{"formula": "SiBr2CH3 adsorbed on Si/Ti-terminated C54-TiSi2(131) (axes a < b < c)", "xc": "rev-vdW-DF2", "remark": "some starts fell apart, so it may be short-lived", "shortest bond from adsorbate Si to surface Ti [Å]": 2.53, "shortest bond from adsorbate Si to surface Si [Å]": 2.85, "shortest bond from adsorbate Br to surface Ti [Å]": 2.52, "C-H bond length within the adsorbate [Å]": 1.10, "C-Si bond length within the adsorbate [Å]": 1.89, "longest Si-Br bond length within the adsorbate [Å]": 2.64}
{"formula": "surface-bound SiBr2I on (210)-oriented TiSi (silicon termination, axial lengths b < c < a)", "xc": "rev-vdW-DF2", "remark": "some starts fell apart, so it may be short-lived", "shortest bond from adsorbate Si to surface Ti [Å]": 2.50, "shortest bond from adsorbate Br to surface Ti [Å]": 2.64, "shortest bond from adsorbate I to surface Ti [Å]": 2.88, "longest Br-Si bond length within the adsorbate [Å]": 2.48, "Si-I bond length within the adsorbate [Å]": 2.73}
{"formula": "SiCl(ads) on Ti5Si3(0001) with Si/Ti termination", "xc": "rev-vdW-DF2", "remark": "the program warned about an electronic state", "shortest bond from adsorbate Si to surface Ti [Å]": 2.39, "shortest bond from adsorbate Si to surface Si [Å]": 2.82, "shortest bond from adsorbate Cl to surface Ti [Å]": 2.57, "Si-Cl bond length within the adsorbate [Å]": 2.17}
{"formula": "Si2H6 adsorbed on bare Ti(0001)", "case": "coverage 0.84 per nm², reacted: split into Si2H2 (on Ti) and 4 × H (on Ti), 4 Si-H bonds opened", "xc": "r2SCAN+rVV10", "remark": "the slab's magnetism is unchecked; the slab's magnetism is probably much exaggerated", "shortest bond from adsorbate Si to surface Ti [Å]": 2.45, "shortest bond from adsorbate H to surface Ti [Å]": 1.94}